Calculated properties

1. Zr$_3$Zn$_3$N (space group Fd$\bar{3}$m): DFT-r2SCAN resistivity at 300 K of a square wire 8 nm wide in r2SCAN, with any correction for spin-orbit coupling 171.5 μΩ cm, Drude lifetime of the electrons at 300 K 10.1 fs, phonon-limited resistivity at 77 K by Ziman's formula in r2SCAN, with any correction for spin-orbit coupling 17.62 μΩ cm, plasma energy in r2SCAN 1.95 eV, rise of the phonon-limited resistivity with temperature at 300 K in r2SCAN, with any correction for spin-orbit coupling 0.379 % per K, ratio of the highest to the lowest resistivity by direction in r2SCAN, with any correction for spin-orbit coupling 1.00
2. ordered BiTa$_{1.5}$Nb$_{1.5}$S$_6$ (space group P321): DFT-HSE06 volume 20.5 Å³ per atom
3. Cd$_2$Ni$_3$O$_8$ (space group C2/m), temperature: 600, bands: hse06, carriers: holes, doping: 19: strained cells' levels (r2SCAN, without spin-orbit coupling) holes' deformation potential 1.6 eV
4. VW$_7$ (space group Im$\bar{3}$m): DFT-r2SCAN shear modulus 148 GPa, Young's modulus 382 GPa
5. ZrSnO$_4$ (space group Pc): DFT-r2SCAN volume 11.8 Å³ per atom
6. Fr$_2$Rb$_2$Se (space group R$\bar{3}$m): linear response in r2SCAN electron-phonon coupling λ in r2SCAN 0.19
7. lithium metaniobate (space group P2$_1$2$_1$2): DFT-HSE06 formation energy -2.61 eV per atom [observed: LiNbO3 (hexagonal, R3c): formation enthalpy -1365.2 kJ/mol (298 K)]
8. LuNiAs (space group F$\bar{4}$3m): DFT-r2SCAN density 9.70 g/cm³, energy above competing phases 113 meV/atom, cohesive energy 4.97 eV/atom
9. CoTe2 (space group P-3m1): r2SCAN+rVV10 formation energy -0.17 eV per atom [observed: CoTe2 (Pnnm): formation enthalpy -19.5 kcal/mol, or -0.282 eV/atom (measured at 603-723 K, corrected to 298 K with estimated heat capacity change, emf cell)]
10. ordered Ga$_{0.5}$Al$_{0.5}$F$_3$ (space group R$\bar{3}$): DFT-r2SCAN calculated band gap 7.41 eV
11. MgGa$_2$Se$_2$S$_2$ (space group R$\bar{3}$m): r2SCAN+rVV10 bulk modulus 39 GPa
12. Cs$_2$TlCuVTe$_4$ (space group P2$_1$2$_1$2$_1$), temperature: 300: Boltzmann equation in r2SCAN mean width of the phonons, as a share of their frequency, at 300 K by the Boltzmann equation in r2SCAN 4.92 %, share of the lattice thermal conductivity that is tunnelling between modes at 300 K by the Boltzmann equation in r2SCAN 35.66 %
13. HfAl$_2$Ge(110) surface (space group I4/mmm): DFT-r2SCAN surface energy 1.29 J/m²
14. BiCuTe2 (space group P3m1), (01-13) surface: DFT-r2SCAN surface energy 0.22 J/m²
15. Cd$_6$SnO$_8$ (space group Fm$\bar{3}$m), temperature: 300: Boltzmann equation in PET-MAD, on a structure that the potential relaxed and DFT didn't mean lattice thermal conductivity at 300 K by the Boltzmann equation in a learned potential 5.07 W/(m K), lattice thermal conductivity in its best direction at 300 K by the Boltzmann equation in a learned potential 5.07 W/(m K), lattice thermal conductivity in its worst direction at 300 K by the Boltzmann equation in a learned potential 5.07 W/(m K), ratio of the best direction's lattice thermal conductivity to the worst's at 300 K by the Boltzmann equation in a learned potential 1.00, mean lattice thermal conductivity with one isotope of each element at 300 K by the Boltzmann equation in a learned potential 5.11 W/(m K), mean width of the phonons, as a share of their frequency, at 300 K by the Boltzmann equation in a learned potential 4.48 %
16. Ta$_2$Nb$_8$O$_7$ (space group P4/mmm): DFT-r2SCAN density 8.92 g/cm³, energy above competing phases 34 meV/atom, cohesive energy 6.93 eV/atom, states at Fermi level 0.40 per eV per atom